Calculated properties

Crystal  Space group  Functional  Remark  Formation energy per atom [eV/atom]
ScTa2Sn4  I4/mmm  DFT (PBEsol)  -  0.01
ruthenium germanide (RuGe)  Pnma, No. 62  rMS-RPBEl  doubtful: it includes the strain energy of another functional's geometry  -0.28
Hf3TiFe4  P4/mmm  SevenNet-l3i5 (machine-learned potential)  -  -0.40
vanadium tungsten ruthenium silicide (V2WRu3Si3)  Amm2, No. 38  DFT (PBEsol)  -  -0.42